Computed values

## orthorhombic TiSi (space group Pnma), indium impurity atoms dissolved, rich limits set by the pure elements or spontaneous vacancies, ignoring other compounds
PBEsol on r²SCAN geometries results
remark: the same calculation in r2SCAN missed its lab check
equilibrium activation energy of diffusion by Si vacancies, from its most stable site (Ti-rich): 4.25 eV
equilibrium activation energy of diffusion by Si vacancies, from its most stable site (Si-rich): 5.96 eV

## NbSi2 (space group P6222), dissolved Au, rich limits set by the pure elements or spontaneous vacancies, ignoring other compounds
RPBE on r²SCAN geometries results
remark: the same calculation in r2SCAN missed its lab check
equilibrium activation energy of diffusion by Si vacancies, from its most stable site (Nb-rich): 2.12 eV
equilibrium activation energy of diffusion by Si vacancies, from its most stable site (Si-rich): 2.91 eV